Simulation summary

Compound; Case; Theory; Remark; Energy of the conduction valley at K relative to the valley between Γ and K (undoped host) [eV]; Change on doping in the energy of the conduction valley at K relative to the valley between Γ and K [eV]
Nb-doped 2H-MoS2 (P63/mmc) with 3.12% of Mo sites substituted (5.8×10²⁰ cm⁻³); ordered uncharged dopants in a bulk layered crystal, r2SCAN+rVV10-optimized lattice of the undoped material, spin-orbit effects ignored; HSE06 on r2SCAN+rVV10 geometries; not checked against measurements; -0.001; 0.013